Calculated properties

In5Te2Se2S [R3m, rhombohedral], substitutional P impurity at the S site, 1 out of 4 | r²SCAN | N(E) within ~0.4 eV of EF 0.376 states/eV per atom
V3Ta2Hf2C7 [R3m, rhombohedral], substitutional Ti impurity at the vanadium site (site 3 of 3), Ti doping level: 16.7% | r2SCAN+SOC | N(E) within ~0.4 eV of EF 0.337 states/eV per atom
CoSrSeO6 [P312, trigonal], neutral interstitial Li, 27-atom supercell | r²SCAN | N(E) within ~0.4 eV of EF 0.180 states/eV per atom | DOS spin polarization near EF -94.54 % | M_tot per cell 2 Bohr magnetons | largest local magnetic moment (spin contribution) 0.483 Bohr magnetons
TaMoS3Se [R3m], neutral Se-on-S antisite (site 2 of 3), 24-atom cell | HSE06+D3(BJ) (remark: doubtful: the cells may differ in a second way, such as a distortion that only some of them made, so their differences needn't come from the stated change) | N(E) within ~0.4 eV of EF 0.250 states/eV per atom